First-principles data

- Ag6InBi (P-6m2): r²SCAN electrons per atom (filled shells, Ag 4d) 9.8, band centre from the Fermi level (filled shells, Ag 4d) -4.95 eV, electrons per atom (filled shells, In 5s) 1.5, band centre from the Fermi level (filled shells, In 5s) -5.67 eV, electrons per atom (filled shells, In 5p) 2.6, band centre from the Fermi level (filled shells, In 5p) -2.96 eV
- La4ScMg (P4/mmm): r²SCAN electrons per atom (filled shells, La 5d) 2.5, band centre from the Fermi level (filled shells, La 5d) -0.97 eV, electrons per atom (filled shells, La 4f) 0.1, band centre from the Fermi level (filled shells, La 4f) -0.62 eV, electrons per atom (filled shells, Sc 3d) 1.6, band centre from the Fermi level (filled shells, Sc 3d) -0.73 eV